First-principles data

[DFT (r2SCAN)] P on the Sc sublattice at the Σ5 (210)[001] symmetric tilt GB of Cu3Au-type Al3Sc, solute concentration at the boundary of 1 atom/1.12 nm² (remark: not checked against measurements; the solute relaxes over 1 Å off that site): solute binding energy at the most stable site relative to a substitutional site in bulk Al3Sc, negative if bound = -1.46 eV